Computed values

| Crystal | Symmetry | Theory | Bulk elastic modulus [GPa] |
|---|---|---|---|
| FrICl2 | R-3m | DFT-PBEsol | 12 |
| Au2InLa3Mg3 | P-62m | DFT-PBEsol | 58 |